Computed values

Within r2SCAN+rVV10, CaSe8Th2Y2 (R-3m, #166) is found to have a net magnetization of 0.00 Bohr magnetons per atom.

FeNaNd2O6 (P2_1, #4) was studied in r2SCAN+U, where its surface V_O formation energy equals 0.67 eV.

Within GGA-PBEsol, Pt2Ta4N3 (P63/mmc) is found to have a ρ of 17.19 g/cm³, a ΔE vs. competing phases of 128 meV/atom and an electronic DOS g(EF) of 0.30 per eV per atom.

Within r²SCAN, As2BaOs2 (I4/mmm, #139) (face: (0 0 1)) is found to have an average surface energy of the equilibrium crystal shape of 0.96 J/m2, a surface area fraction of the dominant form on the equilibrium crystal shape of 32 %, a flatness of the crystal's equilibrium form of 1.81, an equilibrium crystal shape (ECS) elongation of 1, a particle sphericity from the Wulff construction of 0.90 and a formation energy at a particle size of 5 nm of -0.299 eV/atom.

Within r²SCAN, NiY3 (Cmcm, #63) (elements: metals) is found to have a lowest formation energy of an AB + BA antisite defect pair of 3.73 eV.

As24Co6CrIr (P-1, #2) was studied in r²SCAN, where its E_f equals -0.28 eV/atom.

Within HSE, PbCu12Zn5Ge6Se24 (C2) is found to have a V/N of 22.6 Å³ per atom.

Tb2Co2I (P63/mmc) was studied in r²SCAN (remark: 4f moments left out; the magnetic order is undecided), where its net magnetization equals 0.55 Bohr magnetons per atom.